crystal, system, theory, remark, 0 K dissociation energy [eV]
the gas-phase dissociation AlMe2(NH2)⁻ → AlMe(NH2)⁻ + CH3, -, ωB97M-V//ωB97X-D3(BJ), not checked against measurements; more diffuse functions might bind the anion more; the ion is at best metastable, 2.30
"separation of the isolated, weakly bound cluster anion AlCl2(NH3)⁻ into AlCl(NH3) and Cl⁻", -, ωB97M-V//ωB97X-D3(BJ), not checked against measurements, 1.51
reaction GeCl2(NH2)2⁺(g) → GeCl(NH2)2⁺(g) + Cl(g), -, ωB97M-V//ωB97X-D3(BJ), not checked against measurements, 1.42
the gas-phase dissociation GeMe3(acac)⁺ (in loosely held pieces) → GeMe2(acac) + CH3⁺, acac: acetylacetonato, ωB97M-V//ωB97X-D3(BJ), not checked against measurements, 4.76
gas-phase dissociation Ni(acac)2⁻ → Ni(acac)⁻ + acac, acac: acetylacetonato, ωB97M-V//ωB97X-D3(BJ), not checked against measurements; the double hybrid and the other functionals disagree, 4.46
SnH3⁺ formation via neutral loss of SH from SnH3(SH)⁺ in the gas phase, -, ωB97M-V//ωB97X-D3(BJ), not checked against measurements, 1.41
"reaction CoH2⁺(g, rearranged) → CoH(g) + H⁺(g)", -, ωB97M-V//ωB97X-D3(BJ), not checked against measurements, 8.48
gas-phase dissociation PtMe(cod)⁻ (rearranged) → Pt(cod)⁻ + CH3, "cod: 1,5-cyclooctadiene", ωB97M-V//ωB97X-D3(BJ), not checked against measurements, 3.32
the gas-phase dissociation WH2F3⁻ → WHF3⁻ + H, -, ωB97M-V//ωB97X-D3(BJ), not checked against measurements; a ground state's spin is unsure; spin-contaminated, 2.86
gas-phase dissociation 4-MeOC6H4NH2⁻ (in loosely held pieces) → C7H8NO (SMILES COc1ccc([NH])cc1) + H⁻, parent molecule: 4-methoxyaniline, ωB97M-V//ωB97X-D3(BJ), not checked against measurements; the ion is at best metastable, 2.37
BCl(NH2)⁺ formation via neutral loss of NH2 from BCl(NH2)2⁺ in the gas phase, -, ωB97M-V//ωB97X-D3(BJ), not checked against measurements, 2.64
"anion dissociation (SbH2F⁻ → SbHF + H⁻, gas phase)", -, ωB97M-V//ωB97X-D3(BJ), not checked against measurements, 2.33
gas-phase dissociation TaCl3(OMe)⁺ → TaCl3⁺ + OCH3, -, ωB97M-V//ωB97X-D3(BJ), not checked against measurements, 5.58
gas-phase dissociation pyrrolidine⁺ → C4H8N⁺ (SMILES [CH]1CCCN1) + H, -, ωB97M-V//ωB97X-D3(BJ), not checked against measurements, 1.16
removal of one neutral iodine atom from gaseous IrO2I⁻ to leave IrO2⁻, -, ωB97M-V//ωB97X-D3(BJ), not checked against measurements, 1.53
the gas-phase dissociation Hf(MeCp)(NMe2)2⁺ → Hf(MeCp)(NMe2)⁺ (rearranged) + NMe2, -, ωB97M-V//ωB97X-D3(BJ), not checked against measurements, 4.18